According to r2SCAN+rVV10, NH3 on a suspended single layer of MoS2 (molecularly adsorbed at 0.72 per nm²) has a shortest nonbonded distance from N of the adsorbed species to S of the substrate surface of 3.30 Å and a largest change in d(N–H) from the free to the adsorbed molecule of 0.000 Å.